{"compound": "CO2 adsorbed on Ni-terminated δ-Ni2Si(100) (axes b < a < c)", "method": "detailed balance with unit sticking on r²SCAN+rVV10//rev-vdW-DF2", "remark": "the same calculation in rev-vdW-DF2 missed its lab check on binding energies", "log10 k_des(200 °C) in s⁻¹": 9.2, "log10 k_des(300 °C) in s⁻¹": 10.3, "log10 k_des(400 °C) in s⁻¹": 11.1}
{"compound": "clean Mo(110) surface", "system": "reaction Mo(NtBu)2(NMe2)2 → Mo(NtBu)2(NMe2)* + NMe2* (Mo(NtBu)2(NMe2)2 = bis(tert-butylimido)bis(dimethylamido)molybdenum) at a full inhibitor layer of aniline (bound by aniline → C6H6N* + ½ H2; 2.6 per nm²), at a gas pressure of 10 Pa, in a 1.54 nm² simulation cell", "method": "transition-state theory on optB88-vdW//r²SCAN+rVV10", "remark": "not checked against measurements; from a constrained structure, not a true saddle; with estimated vibrations", "log10 of the rate constant from the adsorbed state in s⁻¹ at 250 °C": -22.2}